formula; space group; functional; mean interband ε2 from 800 to 2500 nm
MgZnBi; C2/m; r²SCAN+rVV10; 21
Cr₂Ni₉Rh; P4/mmm; r²SCAN; 61
Nb₂RuIr₅; Pbam; r²SCAN; 36
TiRhPdCu; Pmmm; r²SCAN; 25